1. oxidative addition RhH(CO)3(g) + Cl2(g) → RhHCl2(CO)3(g): ωB97X-D3(BJ) (remark: the path may end in a higher isomer of the product) r(Cl···Cl) in the product, broken bond 4.67 angstrom, product-state Cl–Cl bond order from Mayer analysis (bond broken in the reaction) 0.07, length of the new rhodium–chlorine bond in the reaction product 2.34 angstrom, Rh–Cl Mayer bond order in the product (new bond) 0.93, Hirshfeld (stockholder) charge of rhodium in the product 0.30 e
2. reaction Ti(N(CH3)2)3(Cp)* → Ti(N(CH3)2)2(Cp)* + N(CH3)2* on Si-terminated C54-TiSi2(111) precovered with 13.2 H per nm², simulation cell of 1.82 nm² in the surface plane: r²SCAN+rVV10//rev-vdW-DF2 (remark: the same calculation in rev-vdW-DF2 missed its lab check on clean surfaces' barriers; the surface itself rearranges; counts from the reactant's rearranged layer; the top may be too high, as its layer is in a higher form than the reactant's; the search may have missed a lower arrangement of the layer; may include a further rebuilding of the surface; it binds differently on the clean surface) TS energy shift, covered minus clean surface, gas-referenced 0.75 eV